r²SCAN+rVV10, with faces that a learned potential relaxed and DFT didn't run on tetragonal Ca3Cu2O4Cl2 (space group I4/mmm) finished: nanoparticle formation energy ΔEf at a size of 5 nm, using slab models relaxed only with a machine-learned interatomic potential = -2.214 eV per atom